First-principles data

With r²SCAN, we obtain for a Zn atom (bonded to 5 O; 2.78 Å from the defect) at interstitial H (charge +1; as a hydroxyl; nearest metals Zn at 2.4 Å, Zn at 2.5 Å, Zn at 2.6 Å, Zn at 2.8 Å and Zn at 2.8 Å) in Ga-Zn-O in the amorphous phase (Ga:Zn at. ratio 1:5) (remark: not checked against measurements; a learned potential made the glass; without the cell's charged background, about 0.2 eV higher per unit of positive charge; with the core hole its sign may differ) an initial-state Zn 1s binding-energy shift (relative to its element's mean in the defect-free film) of -0.20 eV and an initial-state Zn 1s binding-energy shift (relative to the same atom without the defect) of 0.20 eV.